First-principles data

monoclinic (P21/c) HfO2 with Al on 6.25% of the cation sites and Nb on 6.25% of the cation sites, stress-free, one quasi-random Hf28Al2Nb2O64 cell by r2SCAN+rVV10 -> calculated density 9.611 g/cm³, effective polar optical phonon frequency 341 1/cm
amorphous Si3N4 with 4.3 NH2 and 4.3 NH per nm², reaction N-H* + B2H6 → N-B2H5* + H2, 1.16 nm² cell, gas at 10 Pa by transition-state theory on optB88-vdW//r2SCAN+rVV10 (remark: r2SCAN+rVV10 missed its lab check on sticking probabilities; a higher saddle may lie on the way; its edge-sharing tetrahedra may be unusually reactive; one patch of a glass that a learned potential made; other bonds change too; the saddle may be that of another motion; the slab has a lower form; with estimated vibrations) -> log10(k/s⁻¹) from the adsorbed state at 250 °C -6.1
CsCl-type RuAl(110) / about 5 Å of melt-quenched TaN / CsCl-type RuAl(110) junction, lowest-energy structure of 3 small-cell samples, stack written from bottom to top, close-packed directions parallel by PBEsol + Landauer transport (remark: the same calculation in r2SCAN missed its lab check on sharp joins of pure metals; a learned potential made the glass; the film has reacted with the leads) -> areal resistance 3.53 fΩ m², average reflection probability R 82.8 %, ballistic Landauer conductance per unit area 0.2344 ×10¹⁵ S/m²
Cu2O(100) with a bridging OH density of 5.6 nm⁻², as a model of the native oxide on Cu, reaction C4H10O3P* + H2O → BuPO3H2 + OH* at a full inhibitor layer of butylphosphonic acid (bound by BuPO3H2 + OH* → PC4H10O3* + H2O; 5.6 per nm²), 1.43 nm² surface unit cell, gas-phase pressure of 10 Pa by transition-state theory on rev-vdW-DF2//r2SCAN+rVV10 (remark: r2SCAN+rVV10 missed its lab check on layers' densities and losses; a higher saddle may lie on the way) -> log10(r_net / s⁻¹) per site at 150 °C, competing reactions neglected -14.2, log10(r_net / s⁻¹) per site at 250 °C, competing reactions neglected -11.3, log10(r_net / s⁻¹) per site at 350 °C, competing reactions neglected -9.4, log10(r_net / s⁻¹) per site at 450 °C, competing reactions neglected -7.9
HfO2 (polar orthorhombic Pca2₁) doped with Al on 6.25% of the cation sublattice and charge-balanced by vacancies on 1.56% of O sites, (001)-oriented film, ε = +2% (biaxial), one Hf30Al2O63 special quasirandom structure, monodomain, x1 along the long cell axis, x3 along P referenced to fluorite by GGA-PBEsol (remark: not checked against measurements) -> stress-form piezoelectric constant (e33) -1.77 C m⁻², stress-form piezoelectric constant (e31) -2.81 C m⁻², stress-form piezoelectric constant (e32) -1.64 C m⁻², stress-form piezoelectric constant (e15) -0.61 C m⁻², stress-form piezoelectric constant (e24) 0.70 C m⁻²
H–H bond breaking (H2* → 2 H*) on Ru(0001) at an acac precoverage of 2.5 per nm², 1.59 nm² cell, acac: acetylacetonate by r2SCAN+rVV10//rev-vdW-DF2 (remark: not checked against measurements) -> reaction energy with each species adsorbed separately -0.73 eV
MoO2(C2H4)Br(a) → MoO2Br(a) + C2H4(a) on the molybdenum (110) surface by optB88-vdW//rev-vdW-DF2 (remark: this method puts whole depositions too far uphill) -> reaction energy with each species adsorbed separately -0.22 eV
interstitial O2 molecule in Ga2O3 (amorphous), in charge state 0, as molecular O2 with triplet spin and no metal–oxygen bonds by r²SCAN (remark: a learned potential made the glass) -> bond distance R_O–O 1.203 Å, highest harmonic wavenumber of the defect with the host atoms frozen 1595 1/cm, average Bader charge of those O atoms -0.04 e
amorphous In-Ga-Zn-O (In:Ga:Zn = 5:1:3), O atom (of those within 4 Å) whose 1s level changes most at an O vacancy holding one H (charge +1) by r2SCAN ΔSCF (remark: not checked against measurements; a learned potential made the glass; some sites aren't minima in HSE06; some sites include a lasting rearrangement of the glass) -> 1σ spread of the O 1s core-level binding-energy shift over 12 sites 0.37 eV
Sb substituting for Si at the coincidence interface of tetragonal WSi2(110) with Si-terminated 3C-SiC(111), area per solute 0.71 nm², supercell with 4:9 surface cells, rotation angle 0.2°, in-plane strains in SiC of -1.7% and -2.5% by r²SCAN (remark: not checked against measurements; an idealized interface, with no sites tried inside the SiC) -> solute segregation energy to the energetically preferred site from a substitutional site in bulk WSi2 (negative if bound) -1.71 eV
[RuF2(OH)4]²⁻ dissolved in water, octahedral, spin multiplicity 3 by B3LYP-D4/C-PCM with no outer waters -> shortest bonded Ru–F distance 1.982 Å, greatest distance from Ru to a bonded F atom 2.032 Å, minimum Ru–OH bond distance 1.947 Å, longest Ru–O(hydroxo) distance 1.995 Å
isolated neutral Be–Pd diatomic system, lowest electronic state found, unrestricted calculation by scalar-relativistic r2SCAN -> expectation value of the S² operator with the atoms 1.5 Å apart 0.00, expectation value of the S² operator with the atoms 1.6 Å apart 0.00